Calculated properties

r²SCAN predicts that intermetallic MoZn5 in P-3m1 has a density of 8.27 g/cm³, an energy above competing phases of 54 meV/atom, a cohesive energy of 2.15 eV/atom and a states at Fermi level of 0.43 per eV per atom.
r²SCAN+U gives LiCuO2 (lithium copper oxide) in C2/m (temperature: 300) a lattice thermal conductivity along c at 300 K by the Boltzmann equation in r2SCAN+U of 6.34 W/(m K).